Computed values

1. rhombohedral B₂NP in R3m, #160, +1.5% equibiaxial strain in (0001): GW (G0W0@PBE) calculated band gap 1.48 eV
2. rock-salt KCl in Fm-3m: PBE+D3 calculated band gap 5.05 eV [experiment: band gap = 8.4 eV (rocksalt)]
3. orthorhombic Cu₃Ni in Cmme, #67: WC calculated band gap 0.00 eV [experiment: Cu0.75Ni0.25 (alloy, Fm-3m): band gap = 0 eV (metallic, no gap)]
4. monoclinic ordered Ga₀.₁₂₅Al₀.₈₇₅N in Cm, #8: PBE calculated band gap 3.86 eV
5. GeSi5 in P3m1, +0.75% biaxial strain in the (0001) plane: HSE06@PBE calculated band gap 1.06 eV
6. monoclinic ordered Hf₀.₂₅Zr₀.₅Ti₀.₂₅O₂ in P2, #3: r2SCAN calculated band gap 3.43 eV
7. ScSi2TaO8 in I-4m2, +1.5% biaxial strain in the (110) plane: r2SCANh calculated band gap 4.92 eV
8. monoclinic NiRuSi₂ in P2₁, #4, -3.6% equibiaxial strain in (001): PBEsol calculated band gap 0.00 eV
9. tetragonal ordered KCl₀.₅Br₀.₅ in P4/mmm, #123: PBE calculated band gap 4.62 eV
10. trigonal BiSnCuCo in P3m1, #156: r2SCAN+rVV10 calculated band gap 0.00 eV
11. triclinic ordered AgIn₀.₅Al₀.₅O₂ in P1, #1: PBEsol+D3(BJ) calculated band gap 0.70 eV
12. CuCdInO3 in P3m1: PBEsol calculated band gap 0.00 eV